Calculated properties

| Formula | Space group | Case | Theory | Remark | Result |
|---|---|---|---|---|---|
| trigonal MoCrC | P3m1 | neutral Cr self-interstitial, vs. pure elements, 27 atoms/cell | DFT (LDA) | doubtful: it includes the strain energy of another functional's geometry | formation energy 3.7 eV |
| monoclinic RbTlIn2I4 | P2/m | - | DFT-PBEsol | doubtful | hole mass (harmonic mean over directions) 0.296 m_e |
| monoclinic Y4N2S2Se | C2/m | neutral vacancy on the N sublattice, vs. pure elements, 27 atoms/cell | rev-vdW-DF2 | doubtful: it includes the strain energy of another functional's geometry | formation energy 3.6 eV |
| trigonal Pt3S2Se2Te2 | P3m1 | As incorporated on the S sublattice (site 2 of 2), 1 of 8 replaced | DFT (LDA) | - | density of states within about 0.4 eV of the Fermi level 0.313 states/eV per atom |
| pyrochlore Eu2Hf2O7 | - | F incorporated on the O sublattice (next to 4 Eu), 1 of 28 replaced | DFT (r2SCAN) | - | density of states within about 0.4 eV of the Fermi level 0.257 states/eV per atom; spin polarisation near the Fermi level 99.99 %; net spin moment of the cell 49 μB; largest spin moment on one atom 6.154 μB |
| monoclinic SbAlTe3 | P2_1/m | (010)-oriented surface, 6.1 Å thick film | DFT (r2SCAN) | - | electron affinity 4.4 eV |
| Ba3PtO4 | I4/mmm | neutral Pt vacancy, 32-atom cell, from the pure elements | mBEEF | doubtful: it includes the strain energy of another functional's geometry | formation energy 1.5 eV |
| trigonal TaB2 | P-3m1 | Cu incorporated on the Ta sublattice, 1 of 18 replaced | hybrid DFT (HSE06) | doubtful: it includes the strain energy of another functional's geometry | substitution energy 2.0 eV |